We ran PET-OMat-S (machine-learned potential) on BAlPSb (Pmm2) and found that its energy relative to the P-4m2 ordering is 22.85 meV per atom.

We ran PBE0 on CsK3S2 (I-42d) (remark: doubtful: it includes the strain energy of another functional's geometry) and found that its energy relative to the P-4m2 ordering is -3.953 meV per atom.

When In$_{4}$BiAs$_{2}$Sb (C222) (C222 order) is calculated with PBE0 (remark: doubtful: it includes the strain energy of another functional's geometry), the energy relative to the P-4m2 ordering is 0.848 meV per atom.

When NiSiP2 (P-4m2) (C222 order) is calculated with BEEF-vdW (remark: doubtful: it includes the strain energy of another functional's geometry), the energy relative to the P-4m2 ordering is -0.043 meV per atom.

We ran r2SCAN meta-GGA on ordered In$_{0.75}$Ga$_{0.25}$Sb (I2$_{1}$2$_{1}$2$_{1}$) and found that its energy relative to the P-4m2 ordering is -4.631 meV per atom.

We ran HSE06 hybrid DFT on ordered HgS$_{0.25}$Se$_{0.5}$Te$_{0.25}$ (I-42m) (remark: doubtful: it includes the strain energy of another functional's geometry) and found that its energy relative to the P-4m2 ordering is 1.804 meV per atom.

We ran rev-vdW-DF2 on Ti$_{2}$RhNiAg$_{2}$Al$_{2}$ (Fmm2) (remark: doubtful: it includes the strain energy of another functional's geometry) and found that its energy relative to the P-4m2 ordering is 54.02 meV per atom.

When Ti$_{2}$MnPt$_{2}$CoAl$_{2}$ (C222) (C222 order) is calculated with HSE06 hybrid DFT (remark: doubtful: it includes the strain energy of another functional's geometry), the energy relative to the P-4m2 ordering is -1.694 meV per atom.

When CuInSe$_{2}$ (R3m) is calculated with HSE06 hybrid DFT (remark: doubtful: it includes the strain energy of another functional's geometry), the energy relative to the P-4m2 ordering is 60.79 meV per atom.

We ran SCAN on Ni2SSe (I-4m2) (remark: doubtful: it includes the strain energy of another functional's geometry) and found that its energy relative to the P-4m2 ordering is 13.43 meV per atom.

We ran HSE06 hybrid DFT on ordered Hg$_{0.5}$Cd$_{0.5}$Se$_{0.5}$Te$_{0.5}$ (Pmm2) (Pmm2 order with 67% unlike pairs) (remark: doubtful: it includes the strain energy of another functional's geometry) and found that its energy relative to the P-4m2 ordering is 2.812 meV per atom.

We ran Stillinger-Weber (force field) on ordered CdS$_{0.5}$Se$_{0.25}$Te$_{0.25}$ (Pmm2) and found that its energy relative to the P-4m2 ordering is 0.843 meV per atom.

We ran vdW-DF-cx on Ir3NiSi2 (I-42d) (remark: doubtful: it includes the strain energy of another functional's geometry) and found that its energy relative to the P-4m2 ordering is -0.511 meV per atom.

When Rb$_{2}$CaMgSb$_{2}$ (P2$_{1}$/m) is calculated with r2SCAN meta-GGA, the energy relative to the P-4m2 ordering is 6.322 meV per atom.

We ran DFT-LDA on Cs$_{2}$BaCdAs$_{2}$ (I4mm) (remark: doubtful: it includes the strain energy of another functional's geometry) and found that its energy relative to the P-4m2 ordering is 16.17 meV per atom.

When Ga$_{3}$BP$_{4}$ (P-4m2) (Pmm2 order) is calculated with PET-OMAD-S (machine-learned potential), the energy relative to the P-4m2 ordering is 0.000 meV per atom.